## an O vacancy in amorphous InGaZnO4 of low density (5.53 g/cm³), mean over O sites bonded to 2 In + 1 Ga + 1 Zn
r2SCAN results
remark: a learned potential made the glass; not checked against measurements
energy relative to the average O site, charge +2: 0.08 eV